Calculations on AlN (wurtzite), B content 16.7% of all cation sites, adjacent basal planes filled in turn by B (free of stress, Al40B8N48 per cell, easiest unconstrained route found for 180° polarization switching in 48 formula units) with DFT (r2SCAN) (remark: not checked against measurements) yield a barrier height for polarization switching of 76.0 meV per formula unit.

Calculations on a vanadium atom occupying a zinc lattice site in wurtzite zinc(II) oxide in P6_3mc (charge +2, spin 1/2, about Cs symmetry, nucleus: Zn with 4 O at 1.94 to 2.10 Å, 3.28 Å from the atom with the most spin, mean of 4 alike) with r2SCAN on HSE06 geometries (remark: the isotropic part lacks core polarization) yield a ⁶⁷Zn Fermi contact parameter a of 6.79 MHz and an axial hyperfine parameter b(⁶⁷Zn) (where A∥ = a + 2b) of 0.33 MHz.

With ωB97M-V//r2SCAN+rVV10, we obtain for CO on unpassivated amorphous InGaZnO4 (coverage 0.86 × 10¹⁴ cm⁻², molecular state) (remark: not checked against measurements; one small patch, and a learned potential made the glass; a bond of the surface opens) an adsorbate binding energy Eb (more negative = stronger binding) of -0.70 eV.

With harmonic transition-state theory on optB88-vdW//rev-vdW-DF2, we obtain for CHNH(ads) → CNH(ads) + H(ads) on CoSi2(110) with mixed Co/Si termination (remark: the same calculation in rev-vdW-DF2 missed its lab check on barriers) a decadic logarithm of the forward rate coefficient in s⁻¹ at 200 °C of -1.2, a decadic logarithm of the forward rate coefficient in s⁻¹ at 300 °C of 1.3, a decadic logarithm of the forward rate coefficient in s⁻¹ at 400 °C of 3.1 and a lg(k_rev/s⁻¹) at 300 °C, site-normalised, unit coverages of 5.7.

Calculations on the v_La-Al_La complex in hexagonal lanthanum(III) oxide in P-3m1 (minimum-energy configuration at every charge state) with DD-r2SCAN (remark: not checked against measurements) yield a lowest eigenvalue of the elastic dipole tensor in charge state -3, with the Fermi level at the VBM (positive for lattice expansion) of -9.5 eV, an elastic dipole tensor, middle principal component, q = -3, EF at VBM, positive if the defect expands the lattice of -4.0 eV and a highest principal component of the elastic dipole tensor, P_max (charge state -3, Fermi level at the valence band maximum, positive for expansion of the host) of 1.3 eV.

Calculations on self-trapped holes (a peroxide at charge +2) in amorphous In-Ga oxide (In:Ga = 2:1) (on atoms within a few Å of an O site at the top of the valence band, originally bonded to Ga at 1.86 Å, Ga at 1.87 Å, In at 2.15 Å, Fermi level at the conduction band minimum, against the perfect film) with hybrid DFT (HSE06) (remark: a learned potential made the glass; not checked against measurements, and a related check on crystals missed; a single hole may be bound too weakly; one site in one model; includes a lasting rearrangement of the glass) yield a formation energy at charge +1 of 1.74 eV.

With transition-state theory on r2SCAN+rVV10, we obtain for the etch step (*Si)(*SiH)2Si(OH) + H2O(g) + NH3(g) → (*Si)(*SiH)Si(OH)2 + *SiH2 + NH3(g) (H2O breaking the Si-Si chain bond, with NH3 as the proton's relay) on Si(110), with one H on each top Si atom (1.25 nm² cell) (remark: this method missed its lab check on barriers) a decadic logarithm of the barrier-crossing rate constant in s⁻¹ from the adsorbed state at 25 °C of -24.8, a decadic logarithm of the barrier-crossing rate constant in s⁻¹ from the adsorbed state at 250 °C of -9.5 and a decadic logarithm of the barrier-crossing rate constant in s⁻¹ from the adsorbed state at 600 °C of -1.4.

With DFT (r2SCAN), we obtain for zinc blende Al0.67Sc0.33N with B on 16.7% of the cation sites (stress-free, one quasi-random Al24Sc16B8N48 cell) (remark: not checked against measurements) a total energy relative to the wurtzite structure of 119.4 meV per formula unit.

Calculations on AlEt3 adsorbed on hydroxylated rutile SnO2(110), with 4.7 terminal OH and 4.7 bridging OH per nm² (coverage 0.78 × 10¹⁴ cm⁻², molecular state) with r2SCAN+rVV10 (remark: the gap nearly closes, so it's sensitive to the cell and method; at best metastable, as a reacted form is lower in r2SCAN+rVV10) yield a shortest bond length between an Al atom of the adsorbate and an O atom of the surface of 1.90 angstrom and a largest-magnitude change in Al-C bond length on adsorption (signed) of 0.041 angstrom.

With PBE0-D3(BJ)//ωB97X-D3(BJ), we obtain for the association complex formed by AlF3 and Al(CH3)3 in the gas phase before they exchange ligands to yield Al(CH3)F2 and Al(CH3)2F (spin singlet) (remark: not checked against measurements) an enthalpy relative to the separated reactants at 298 K of -68.8 kJ mol⁻¹.

Calculations on diffusion of the Si self-interstitial along the metastable form of the coincidence interface of Si-terminated NiSi2(111) with N-terminated TiN(111) (matched at 7:12 surface cells, rotated by 10.9°, TiN strained by -2.8% and -2.8%) with DFT (r2SCAN) (remark: this method missed its lab check; an idealized interface; the defect's lowest form includes an antisite, and might come apart; the clean interface may be only metastable) yield a defect segregation energy with respect to bulk NiSi2 (negative = bound) of -4.16 eV.

With r2SCAN+rVV10, we obtain for the etch step *PtF + *F → PtF2(g) (the Pt is an adatom, and takes F from the terrace) on Pt(111) with 3.7 F per nm² on its terrace (1.07 nm² cell) (remark: not checked against measurements; a higher saddle may lie on the way; its electronic state is in doubt) an activation energy of 0.30 eV.

Calculations on a Ga atom (bonded to 5 O; 3.89 Å from the defect) at an O vacancy holding one H (charge -1; as H on metal; the missing O was bonded to 1 In and 3 Zn; nearest metals Ga at 1.5 Å, In at 1.8 Å, Zn at 2.5 Å, Zn at 2.6 Å and Zn at 3.3 Å) in a-In–Ga–Zn–O with cation ratio In:Ga:Zn = 1:1:4 with DFT (r2SCAN) (remark: not checked against measurements; a learned potential made the glass; metals trap two of the electrons, and in HSE06 such forms are almost never as stable as charge +1; without the cell's charged background, about 0.2 eV higher per unit of positive charge; with the core hole its sign may differ) yield an initial-state Ga 1s core-level shift (CLS) from the mean Ga binding energy in the defect-free film of -0.36 eV and an initial-state ΔBE(Ga 1s) vs. the same atom without the defect of -0.04 eV.

Calculations on the gas-phase ion-pair formation e⁻ + Ta(OEt) → Ta⁺ + OEt⁻ + e⁻ with ωB97M-V//ωB97X-D3(BJ) (remark: not checked against measurements; an atom's spin-orbit lowering may be too small) yield a thermodynamic threshold energy at 0 K of 10.38 eV.

Calculations on BF3 adsorbed on Mo(321) with rev-vdW-DF2 yield a closest F(ads)–Mo(surf) contact of 2.30 angstrom, a closest B(ads)–Mo(surf) contact of 2.42 angstrom and a r_max(F–B), adsorbate-internal bonds of 1.44 angstrom.

Calculations on a Ge atom (bonded to 2 H, and to 3 Cu of the surface) of intact adsorbed GeH2 on adsorbate-free Cu(111) (1.14 nm⁻² coverage) with r2SCAN ΔSCF on r2SCAN+rVV10 geometries (remark: not checked against measurements; a 3p hole stands in for the 3d one; at best metastable, as a reacted form is lower) yield a ΔEB(Ge 3d5/2) relative to Ge bound to 2 H in GeH2(g), with the adsorbate-free work function φ added to the Fermi-referenced EB of -4.15 eV, an initial-state Ge 3d5/2 CLS vs Ge bonded to 2 H in GeH2(g), after adding Φ of the adsorbate-free surface of 0.06 eV and a screening contribution to the Ge 3d5/2 binding energy shift with respect to Ge bound to 2 H in gaseous GeH2, with the work function of the adsorbate-free surface added of -4.21 eV.